DFT results

We ran PBE0-D3(BJ) on the gas-phase reaction Ga(OSiMe3)3 → Ga(OSiMe3)2 + OSiMe3 and found that its length of the Ga-O bond to the dissociating ligand before dissociation is 1.755 Å, its summed Wiberg-Mayer bond order to the departing ligand is 0.85, its k_rel (relaxed force constant) of the bond undergoing dissociation is 398 N/m, its q_Bader(leaving ligand) in the reactant is -0.64 e and its electronic dissociation energy to unrelaxed fragments is 447 kJ mol⁻¹.
When the gas-phase reaction GaMe2(OtBu) → GaMe2 + OtBu is calculated with PBE0-D3(BJ), the length of the Ga-O bond to the dissociating ligand before dissociation is 1.790 Å, the summed Wiberg-Mayer bond order to the departing ligand is 0.87, the k_rel (relaxed force constant) of the bond undergoing dissociation is 338 N/m, the q_Bader(leaving ligand) in the reactant is -0.66 e and the electronic dissociation energy to unrelaxed fragments is 403 kJ mol⁻¹.
We ran PBE0-D3(BJ) on the gas-phase reaction GaF3(OH2) → GaF3 + H2O and found that its length of the Ga-O bond to the dissociating ligand before dissociation is 2.042 Å, its summed Wiberg-Mayer bond order to the departing ligand is 0.34, its k_rel (relaxed force constant) of the bond undergoing dissociation is 104 N/m, its q_Bader(leaving ligand) in the reactant is 0.10 e and its electronic dissociation energy to unrelaxed fragments is 122 kJ mol⁻¹.
We ran PBE0-D3(BJ) on the gas-phase reaction GaCl2(O2CH) → GaCl2 + O2CH and found that its length of the Ga-O bond to the dissociating ligand before dissociation is 1.989 Å, its summed Wiberg-Mayer bond order to the departing ligand is 0.82, its q_Bader(leaving ligand) in the reactant is -0.64 e and its electronic dissociation energy to unrelaxed fragments is 449 kJ mol⁻¹.
We ran PBE0-D3(BJ) on the gas-phase reaction Ga(OtBu)3 → Ga(OtBu)2 + OtBu and found that its length of the Ga-O bond to the dissociating ligand before dissociation is 1.768 Å, its summed Wiberg-Mayer bond order to the departing ligand is 0.86, its k_rel (relaxed force constant) of the bond undergoing dissociation is 371 N/m, its q_Bader(leaving ligand) in the reactant is -0.62 e and its electronic dissociation energy to unrelaxed fragments is 382 kJ mol⁻¹.
We ran PBE0-D3(BJ) on the gas-phase reaction GaH2(OiPr) → GaH2 + OiPr and found that its length of the Ga-O bond to the dissociating ligand before dissociation is 1.774 Å, its summed Wiberg-Mayer bond order to the departing ligand is 0.91, its k_rel (relaxed force constant) of the bond undergoing dissociation is 377 N/m, its q_Bader(leaving ligand) in the reactant is -0.64 e and its electronic dissociation energy to unrelaxed fragments is 404 kJ mol⁻¹.